crystal & symmetry & system & functional & POP share of the total hole scattering rate at room temperature (pure crystal) [%] & hole POP scattering rate at room temperature (undoped crystal) [per ps] & thermoelectric power from AMSET for 10¹⁹ holes/cm³ at room temperature [μV K⁻¹] \\
\hline
La3InAl2H18 & P-3 & temperature: 300, bands: hse06, carriers: holes, doping: 19 & AMSET without the carriers' screening of phonons (r²SCAN's bands fitted to HSE06's, with spin-orbit coupling) & 75 & 22.0 & 424 \\